Calculated properties

With DFT-r2SCAN, we obtain for In1 Mg1 Tl1 (P-62m) a net moment of 0.0 μB per atom.
Calculations on As3 Br1 O6 Pb2 (P21/m) with DFT-HSE06 yield a theoretical least direct gap of 4.38 eV.
Calculations on Ga9 Ru5 Y2 (I4/mmm) with DFT-r2SCAN yield a theoretical band gap of 0.0 eV.
With r2SCAN+rVV10, we obtain for Cs4Ti3S14 (C2/c) an energy of formation of -1.2 eV per atom.